1. amorphous In-Ga-Zn-O (In:Ga:Zn = 1:4:1), O atom (bonded to 2 Ga and 1 Zn; 3.02 Å from the defect) at an O vacancy holding one H (charge +1; as H on metal; the missing O was bonded to 3 Ga; nearest metals Ga at 1.8 Å, Ga at 2.3 Å, Ga at 2.8 Å, Ga at 3.0 Å and Ga at 3.1 Å): HSE06 on r²SCAN geometries (remark: such values missed their lab check; a learned potential made the glass) ¹⁷O quadrupolar coupling constant C_Q 5.32 MHz
2. the gas-phase dissociative electron attachment e⁻ + ClO2F → ClO2⁻ + F: B2GP-PLYP-D3(BJ)//ωB97X-D3(BJ) (remark: not checked against measurements) thermodynamic threshold (T = 0 K) -0.03 eV
3. gaseous BeF2, name: beryllium difluoride: B2GP-PLYP-D3(BJ)//ωB97X-D3(BJ) (remark: not checked against measurements; the ion is at best metastable) AEA -0.08 eV, VDE of the anion 0.54 eV
4. SiF4 on the dehydroxylated, siloxane-bridged α-quartz SiO2(0001) surface, coverage 0.70 per nm², intact: RPBE-D3//r²SCAN+rVV10 (remark: not checked against measurements) adsorption energy, negative when adsorption is favourable -0.21 eV
5. Br⁺ fragment ion production via e⁻ + AlHBr → AlH + Br⁺ + 2e⁻ in the gas phase: ωB97M-V//ωB97X-D3(BJ) (remark: not checked against measurements) thermodynamic threshold (T = 0 K) 14.48 eV
6. adsorbed SiH3(NiPr2) on θ-phase TaN(0001) with every next-layer N site taken by NH, coverage 1.12 per nm², intact: vdW-DF2 (remark: not checked against measurements; an idealized termination) adsorption energy, negative when adsorption is favourable -0.58 eV
7. gas-phase abstraction Ir(EtCp)(cod) + H → Ir(cyclo[CH2CH2CHCHCH2CHCHCH])(EtCp) + H2, cod: 1,5-cyclooctadiene: r²SCAN-D4//ωB97X-D3(BJ) (remark: the same calculation in ωB97M-V missed its lab check on transition metals' reaction enthalpies) reaction enthalpy ΔH_r (298 K) -68.9 kJ mol⁻¹
8. gas-phase dissociative ionization e⁻ + AlMe3(NHMe2) → AlMe3⁺ + HNMe2 + 2 e⁻: r²SCAN-D4//ωB97X-D3(BJ) (remark: not checked against measurements) thermodynamic threshold (T = 0 K) 9.85 eV
9. aqueous complexation reaction [In(H2O)6]³⁺ + C3H6NO2⁻ = [In(C3H7NO2)(OH)(H2O)4]²⁺ + H2O, ligand, in any protonation state: β-alaninate: PBE0-D3(BJ)/SMD//B3LYP-D4 with 12 explicit outer waters (remark: the same calculation in ωB97M-V/SMD missed its lab check; the method's mean absolute error on like measurements is 2.2 log units) base-10 logarithm of the binding constant K at 25 °C 9.7
10. the gas-phase reaction Pt(MeCp)Me3 + H2O → PtMe3(OH) + MeCpH: ωB97M(2)//PBE0-D3(BJ) (remark: not checked against measurements; the saddle lies below the separated products; the barrier from the reactants' complex may be much higher) ΔH‡ (298 K), one step, relative to separated reactants 103.8 kJ mol⁻¹
11. gaseous CCl2I, name: dichloroiodomethyl radical: binary-encounter-Bethe (BEB) theory on Hartree-Fock orbitals with an ωB97M-V threshold (remark: not checked against measurements) total ionisation cross section σ_ion for 10 eV electrons 0.235 Å², total ionisation cross section σ_ion for 12 eV electrons 0.819 Å², total ionisation cross section σ_ion for 15 eV electrons 2.48 Å², total ionisation cross section σ_ion for 20 eV electrons 5.48 Å², total ionisation cross section σ_ion for 30 eV electrons 9.41 Å², total ionisation cross section σ_ion for 50 eV electrons 12.3 Å²
12. I in place of one Al atom 4.0 Å below the Al-terminated Al3Ta(110) surface: rev-vdW-DF2 (remark: this method missed its lab check on pure metals) energy to replace one aluminum atom with iodine, referred to gaseous HI less half a molecule of H2 and to solid aluminum 4.32 eV
13. Mo(110)-(2×1)-O (θ = 1/2, 3-fold hollow sites), surface Mo atom (bonded to 2 O and 10 Mo, and to C of the adsorbate; 1.1 Å below the adsorbate-free surface's top heavy atom) beside reacted GaMe3 (split into C2H6Ga (on O) and CH3 (on Mo)), coverage 0.89 per nm²: RPBE ΔSCF on r²SCAN+rVV10 geometries (remark: its lab check passed, but had no case like this; other products may be lower) Mo 3d5/2 core-level binding energy relative to E_F (calibrated against one experimental peak) 228.31 eV, ΔBE(Mo 3d5/2) vs. the substrate peak 0.42 eV
14. amorphous InGaZnO4, Ga atom (bonded to 4 O at 1.81 to 1.90 Å), defect-free, quenched sample 3: LAK on r²SCAN geometries (remark: such values missed their lab check; a learned potential made the glass) ⁷¹Ga quadrupolar coupling constant C_Q 10.4 MHz
15. SiH4(ads) on Si-terminated t-MoSi2(112) with preadsorbed Si (16.9 nm⁻²), 1.24 nm² cell: rev-vdW-DF2 (remark: the surface itself rearranges; the layer rearranges into a lower form than its reference; the layer has a lower arrangement that the search missed) net charge of the adsorbed species by Bader analysis -0.03 e, ΔΦ_ads -0.04 eV, top harmonic vibrational frequency of the adsorbed species 2176 1/cm
16. dissociative electron attachment to gas-phase VCl3I yielding Cl⁻ and VCl2I: ωB97M-V//ωB97X-D3(BJ) (remark: not checked against measurements; unsure, as CCSD(T) disagrees) thermodynamic threshold (T = 0 K) -0.73 eV